WC gives TaRh (P2₁/m) a calculated band gap of 0.00 eV. Experimentally, TaRh (phase not stated) has a band gap of 0 eV (a metal, no gap).

HSE06 predicts that Sc₆Ga₂C (Fm-3m) has a calculated band gap of 0.00 eV.

HSE06 predicts that ordered Mg₀.₇₅Zn₀.₂₅ZrRh (I4mm) has a calculated band gap of 0.00 eV.

HSE06 predicts that Ba2HfS2Se2 (I4/mmm) (+2.4% biaxial strain in the (001) plane) has a calculated band gap of 1.42 eV.

HSE06 gives α-SnSe (Pnma) (+2.25% shear strain between [010] and [100]) (remark: doubtful: the cell may not be fully relaxed) a calculated band gap of 1.06 eV. Experiment gives unstrained SnSe (Pnma) a band gap of 0.9 eV (approximate).

evGW0@r2SCAN gives MgZnO2 (P4/mmm) a calculated band gap of 4.09 eV. In experiments on Mg0.5Zn0.5O (alloy), the band gap is 4.5 eV (film).

r2SCAN predicts that CsLiZnF6 (P312) (on the lattice of CsLiHgF6) has a calculated band gap of 0.00 eV.

HSE06 gives Y₂HfP₃ (I4/mmm) a calculated band gap of 0.00 eV.